Q: What does HSE06 give for F2OSb2Sr2Zr2 (space group I4/mmm)?
A: The calculated bandgap energy is 0.00 eV.

Q: What does PBEsol give for CaCuLaTe3 (space group P2_1/m)?
A: The calculated Eg (direct) is 0.330 eV.

Q: What does HSE06 give for the (100) surface of Ba2Sr3Ca4 (space group C2/m) (8.3 Å film)?
A: The calculated bandgap energy is 0.00 eV.

Q: What does LDA+U give for LaTiO3 (space group R-3c)?
A: The near-Fermi-level density of states (DOS, window half-width ≈ 0.4 eV) is 0.521 states/eV per atom.